Calculated properties

Calculations on a B substitutional on Si (B$_\text{Si}$) in β-silicon carbide (dopant-favourable growth limit, (Δμ_B, Δμ_Si) = (-0.16, -0.59) eV with respect to the elements) with r2SCAN with HSE06 band edges (remark: not checked against measurements) yield a formation energy in the 0 charge state with the Fermi level at the valence band maximum of 2.56 eV. Calculations on the reaction Al(SCH3)3* → Al vacancy + Al(SCH3)3(g) at a top Al atom (originally bonded to 5 F) on 5-fold site of α-AlF$_{3}$(01-12) (periodic surface cell, 1.92 nm² in area) with r2SCAN+rVV10 (remark: not checked against measurements; a state may be metastable) yield an energy cost of releasing the etch product from the surface into the gas phase of 4.00 eV. With HSE06 hybrid DFT, we obtain for the As–C complex (As$_\text{C}$–C$_\text{i}$) in diamond (carbon) (minimum-energy configuration at every charge state) a formation energy change ΔE$_{form}$ at the VBM for defect charge -1 and a -1.5% hydrostatic change in cell volume of 932 meV, a formation energy change ΔE$_{form}$ at the VBM for defect charge -1 and a +1.5% hydrostatic change in cell volume of -909 meV, a ΔE$_{f}$ at -2% biaxial strain in the (001) plane, lowest-energy defect orientation, q = -1, E$_{F}$ = E$_{VBM}$ of 1077 meV, a ΔE$_{f}$ at +2% biaxial strain in the (001) plane, lowest-energy defect orientation, q = -1, E$_{F}$ = E$_{VBM}$ of -2832 meV, a change in defect formation energy at -1% strain under uniaxial stress along [110] for charge state -1, most favorable orientation, Fermi level at the VBM of 202 meV and a change in defect formation energy at +1% strain under uniaxial stress along [110] for charge state -1, most favorable orientation, Fermi level at the VBM of -787 meV. With DD-PBE0 on r2SCAN geometries, we obtain for interstitially incorporated Ni in amorphous HfAl$_{2}$O$_{5}$ (net charge -1, Fermi energy at midgap, cell average over ground-state sites) (remark: not checked against measurements; a learned potential made the glass; the glass settled further in some cells) an E$_{sol}$ vs. isolated Ni atom of 0.08 eV. Calculations on an O atom (bonded to 2 Si at 1.62 to 1.65 Å with an angle of 140°; 4.4 Å from the defect's centre; 0.6 Å into the amorphous SiO2 from the Si/SiO2 interface at the channel's lower face) at interstitial H (charge -1; 0.6 Å into the amorphous SiO2 from the SiO2/HfO2 interface nearest the channel's lower face) in a stack of HfO$_{2}$/SiO$_{2}$ (IL)/Si(110) with r2SCAN ΔSCF on HSE06 geometries (remark: atoms' shifts narrowly missed their lab check; one small model of the interface) yield an O 1s XPS chemical shift from the mean line inside the amorphous SiO$_{2}$ on the top face of the channel in the defect-free stack of -0.95 eV. With harmonic transition-state theory on optB88-vdW//rev-vdW-DF2, we obtain for bromine transfer from adsorbed SiBr$_{2}$N(CH$_{3}$)$_{2}$ to the Si-terminated HfSi(210) surface (b < c < a setting) to form adsorbed SiBrN(CH$_{3}$)$_{2}$ (remark: the same calculation in rev-vdW-DF2 missed its lab check on barriers; a bond is so stretched that an adsorbate may be little more than its pieces; no saddle was found on the path) a log10 k$_{f}$(200 °C) in s⁻¹ of 12.9, a log10 k$_{f}$(300 °C) in s⁻¹ of 13.0 and a log10 k$_{f}$(400 °C) in s⁻¹ of 13.0. Calculations on Ag at the (20-21)[1-210] symmetric tilt grain boundary of hcp Ru (solute concentration at the boundary of 1 atom/0.72 nm²) with r2SCAN meta-GGA (remark: not checked against measurements; the host has moments that may be an artifact) yield an E$_{seg}$^FS (substitutional site in bulk Ru → most stable site on either fracture surface, negative = bound) of -2.21 eV. Calculations on Sn-substituted Pca2₁ Hf$_{0.5}$Zr$_{0.5}$O$_{2}$, 6.25% of cation sites (biaxially strained (-2%) (111) film, one Hf$_{15}$Zr$_{15}$Sn$_{2}$O$_{64}$ special quasi-random supercell, monodomain state, direction 1 the long axis and direction 3 the polar axis, with P measured from fluorite) with r2SCAN+rVV10 (remark: not checked against measurements) yield a d$_{33}$,f along the film normal of -3.14 pm/V. With HSE06 hybrid DFT, we obtain for a Ru substitutional on Al (Ru$_\text{Al}$) in corundum (alumina) (charge -2, spin 1/2, about C1 symmetry, nucleus: Ru with 6 O at 2.10 to 2.30 Å, part of the defect and with the most spin) (remark: transition-metal guests' couplings missed their lab check; this charge is never the stable one; the orbital term is left out, and may be large) an A$_{iso}$(¹⁰¹Ru) of 56.7 MHz and an axial HFC constant b for Ru-101 (A$_{parallel}$ = a + 2b) of -36.1 MHz. Calculations on an O vacancy near the interface of amorphous Al2O3 on monolayer WSe2 (2.5 Å into the amorphous Al2O3 from interface 2, at a site bonded to 3 Al) with HSE06+D3(BJ) (remark: one site in one model; a metastable level; not converged with the cell's size; a lower structure may be missing; this method missed its lab check; includes rebonding) yield a mass-weighted displacement ΔQ between charge states +2 and +1 of 11.7 amu^½ Å. Calculations on a C atom (in a molecule with no bond to the surface; bonded to 3 H and Si; one of 3 alike) of intact adsorbed SiMe3(OEt) on Si(100)-(2×1), with one OH and one H on each dimer, and every OH on the same side of the row (coverage 0.85 per nm²) with PBEsol ΔSCF on r2SCAN+rVV10 geometries (remark: not checked against measurements; the surface is metastable, as it has a lower form) yield a core-level C 1s binding-energy shift (relative to C bonded to 3 H and Si in gaseous SiMe3(OEt)) of -0.28 eV. With HSE06 ΔSCF on r2SCAN+rVV10 geometries, we obtain for an N atom (in C4H13N2Si; bonded to 2 C and Si; one of 2 alike) of the adsorbed product of the step O-H* + SiH(NMe2)3 → O-SiH(NMe2)2* + HNMe2 on (0001) face of wurtzite-structure ZnO after hydroxylation, carrying 5.6 OH bridges per nm² (adsorbed at a surface density of 0.92 × 10¹⁴ per cm²) (remark: its lab check passed, but had no case like this; the slab has an unscreened polarization field; the slab's own field lowers the top's lines by roughly 0.2 eV against the substrate's; the product may have lower forms) a N 1s core ionization energy (relative to the vacuum level of the surface with no adsorbate, calibrated using one experimental peak) of 402.36 eV. Calculations on the gas-phase oxidative addition Cu(hfac) + N2H4 → Cu(hfac)(NH2)2 (hfac: hexafluoroacetylacetonate) with transition-state theory with Eckart tunneling on ωB97M-V//ωB97X-D3(BJ) (remark: this method missed its lab check on rates; spin-contaminated; may be far slower at low pressure; the pair may be trapped as a complex) yield a log10 of the reaction efficiency k/k$_{coll}$ at 100 °C in the high-pressure limit of -10.2, a log10 of the reaction efficiency k/k$_{coll}$ at 200 °C in the high-pressure limit of -9.2, a log10 of the reaction efficiency k/k$_{coll}$ at 300 °C in the high-pressure limit of -8.5 and a log10 of the reaction efficiency k/k$_{coll}$ at 400 °C in the high-pressure limit of -8.0. Calculations on the band of the rock of CH3 bonded to Si (mixed with the antisymmetric Si-C stretch of CH3 bonded to Si; the 2nd highest in wavenumber of 3 such; 2 modes per cell) at the reacting site before the step O-SiMe3* + MoO2Cl2 → O-MoO2Cl* + SiMe3Cl (earlier: SiMe3(NMe2) binds at O-H and loses NMe2 as HNMe2) on hydroxylated α-cristobalite SiO$_{2}$(101) (single silanols, 4.9 OH/nm²) (computational cell 1.6 nm² in area) with rev-vdW-DF2 (remark: not checked against measurements) yield an infrared intensity per cell for polarization perpendicular to the surface of 0.3 km/mol. Calculations on a Bi substitutional on Pt (Bi$_\text{Pt}$) in platinum dialuminide (space group Fm-3m) (Δμ$_{i}$ ≤ 0 and vacancy E$_{f}$ ≥ 0 as the only bounds on the rich limits, no limits from other compounds) with PBEsol on r2SCAN geometries (remark: not checked against measurements) yield a Bi impurity formation energy in the Pt-rich limit, referenced to bulk Bi of 3.10 eV and a Bi impurity formation energy in the Al-rich limit, referenced to bulk Bi of 0.50 eV. With HSE06 on r2SCAN geometries, we obtain for an O atom (neighbours Ga at 1.85 Å (which has 4 O), Ga at 1.86 Å (3 O), Ga at 1.89 Å (4 O); 2.87 Å from the defect) at an O vacancy holding one H (charge 0; as H on metal; the missing O was bonded to 3 Ga; nearest metals Ga at 1.6 Å, Ga at 1.7 Å, Ga at 2.3 Å, Ga at 3.3 Å and Ga at 3.4 Å) in amorphous gallium zinc oxide with an atomic Ga:Zn ratio of 5:1 (remark: a learned potential made the glass; this form is never the stable one in HSE06) a N$_{s}$↑ − N$_{s}$↓ in the atom's PAW sphere of 0.005 electrons and a p component of the local spin magnetization in the PAW sphere of 0.023 electrons. Calculations on a C atom (bonded to 3 H and In) of intact adsorbed InMe3 on clean (100) facet of the cubic polymorph of TaN (distorted structure) (adsorbed at a surface density of 0.65 × 10¹⁴ per cm²) with PBEsol ΔSCF on r2SCAN+rVV10 geometries (remark: its lab check passed, but had no case like this; the thin slab distorts; the surface is metastable, as it has a lower form; the slab is probably too thin, so it may be 0.4 eV off; at best metastable, as a reacted form is lower) yield a C 1s BE (vs. E$_{F}$, one-point calibration to experiment) of 284.37 eV. With LDA + Kubo-Greenwood on PBEsol geometries, we obtain for random substitution of zirconium by silicon in zirconium disilicide (space group Cmcm) (c = 5.9/100 per lattice site, or 18% relative to Zr sites only, static ions, directional average) (remark: many defects may have changed form on relaxing; not fully relaxed) a residual resistivity ρ$_{0}$ of 138 μΩ·cm and a concentration-normalised residual resistivity of the defects of 23 μΩ cm per % of sites. With r2SCAN+rVV10 on rescaled rev-vdW-DF2 geometries, we obtain for one Sc-for-Al substitution 4.0 Å deep in Al$_{3}$Ti(110) with Al termination (remark: the same calculation in rev-vdW-DF2 missed its lab check on pure metals) a reaction energy ΔE for host + Sc(s) → Sc-substituted host + Al(s) of 0.66 eV. Calculations on an O atom (bonded to 2 In and 2 Zn; 3.08 Å from the defect) at interstitial H (charge +1; as a hydroxyl; nearest metals Zn at 2.3 Å, Zn at 2.5 Å, Zn at 2.5 Å, In at 2.6 Å and Zn at 2.7 Å) in amorphous indium zinc oxide with an atomic In:Zn ratio of 1:2 with HSE06 on r2SCAN geometries (remark: such values missed their lab check; a learned potential made the glass; the sign means little, as η is near 1) yield a ¹⁷O quadrupole coupling constant (C_Q) of 1.96 MHz. Calculations on a knocked-on nitrogen atom in boron nitride (h-BN structure, bonded to 3 B, 192-atom cell, 0 K, r2SCAN+rVV10 lattice parameters, PKA direction [0 -1 1 0.32] in four-index notation, 63° off-bond, 1.2 Å impact parameter on the B atom 2.6 Å ahead, individual trajectory, recoil energy 24.8 eV) with r2SCAN molecular dynamics yield a primary knock-on atom (PKA) kinetic energy E$_{k}$ at a simulation time of 27.12 fs of 1.34 eV, a primary knock-on atom (PKA) kinetic energy E$_{k}$ at a simulation time of 38.7 fs of 1.34 eV, a primary knock-on atom (PKA) kinetic energy E$_{k}$ at a simulation time of 58.19 fs of 0.97 eV, a primary knock-on atom (PKA) kinetic energy E$_{k}$ at a simulation time of 86.5 fs of 0.26 eV and a primary knock-on atom (PKA) kinetic energy E$_{k}$ at a simulation time of 129.66 fs of 0.12 eV. With LAK ΔSCF on r2SCAN geometries, we obtain for a Ga atom (neighbours O at 1.81, 1.82 and 1.88 Å; H at 1.60 Å; nearest metal Ga at 3.14 Å; 1.6 Å from the defect) at interstitial H (charge -1; as H on metal; nearest metals Ga at 1.6 Å, Zn at 1.7 Å, Zn at 2.7 Å, Ga at 2.7 Å and Ga at 3.2 Å) in amorphous gallium zinc oxide with an atomic Ga:Zn ratio of 1:1 (remark: not checked against measurements; a learned potential made the glass; usually not the lowest form at this charge; includes a lasting rearrangement of the glass; without the cell's charged background, about 0.2 eV higher per unit of positive charge) a Ga 2p XPS binding energy shift vs. the mean over Ga atoms in the defect-free film of 0.17 eV. With unimolecular rate theory on PBE0-D3(BJ), we obtain for gaseous Ni(CH2CHCH2)Cp (partial pressure 10 Pa in 100 Pa of N$_{2}$) (remark: the same calculation in ωB97M-V missed its lab check on main-group rates; the fastest channel needs a change of spin, so may be far slower) a log₁₀ k$_{uni}$,tot (s⁻¹), upper bound for one-step decomposition at T = 100 °C of -15.4, a log₁₀ k$_{uni}$,tot (s⁻¹), upper bound for one-step decomposition at T = 200 °C of -7.9, a log₁₀ k$_{uni}$,tot (s⁻¹), upper bound for one-step decomposition at T = 300 °C of -2.9 and a log₁₀ k$_{uni}$,tot (s⁻¹), upper bound for one-step decomposition at T = 400 °C of 0.5. Calculations on the Y–H complex (Y$_\text{Hf}$–H$_\text{i}$) in HZO (space group Pc) (ordered alloy, lowest-energy configuration for each charge state) with HSE06 hybrid DFT (remark: not checked against measurements) yield a lowest principal elastic dipole moment at charge 0 (positive sign: defect expands the lattice) of 7.6 eV, a second-largest principal component of the elastic dipole tensor for charge state 0 (positive if the defect expands the lattice) of 11.5 eV and a largest principal value of the elastic dipole tensor in charge state 0 (positive for lattice expansion) of 13.3 eV.